{"formula": "C4Si2Ta3Ti3", "sg": "P3m1, #156", "case": "neutral point defect v_C (site 3 of 4), 48-site supercell, all Δμ = 0 relative to the elemental phases", "xc": "r2SCAN meta-GGA", "remark": "doubtful: it includes the strain energy of another functional's geometry", "E_form [eV]": 2.33}
{"formula": "CrNb3S6", "sg": "P6_322, #182", "case": "neutral point defect v_Cr, 40-site supercell, all Δμ = 0 relative to the elemental phases", "xc": "r2SCAN meta-GGA", "remark": "doubtful: it includes the strain energy of another functional's geometry", "E_form [eV]": 2.13}
{"formula": "Cu2GaInO4", "sg": "P-3m1, #164", "case": "neutral point defect H_i, 32-site supercell, all Δμ = 0 relative to the elemental phases", "xc": "MACE-MPA-0 (machine-learned potential)", "E_form [eV]": 0.47}
{"formula": "La2ScAlO6", "sg": "R-3", "case": "neutral Sc-on-La antisite, 30-atom cell, from the pure elements", "xc": "DFT (PBE)", "E_form [eV]": 1.01}
{"formula": "molybdenum mononitride (MoN)", "sg": "P6_3/mmc, #194", "case": "neutral point defect v_N, 32-atom host supercell, N-rich regime", "xc": "DFT (PBEsol)", "E_form [eV]": 1.77}
{"formula": "GeBi2Sb2Te7", "sg": "P-3m1", "case": "neutral Te vacancy (next to 6 Bi), 36-atom cell, from the pure elements", "xc": "SevenNet-l3i5 (machine-learned potential)", "remark": "doubtful: it includes the strain energy of another functional's geometry", "E_form [eV]": 1.12}
{"formula": "AlGaSb2", "sg": "R3m, #160", "case": "neutral point defect v_Ga, 28-site supercell, all Δμ = 0 relative to the elemental phases", "xc": "DFT (PBE)", "remark": "doubtful", "E_form [eV]": 2.36}
{"formula": "HgS6Se2Zn7", "sg": "Cm, #8", "case": "neutral point defect v_Zn (site 5 of 7), 32-site supercell, all Δμ = 0 relative to the elemental phases", "xc": "PET-OMAD-S (machine-learned potential)", "E_form [eV]": 3.33}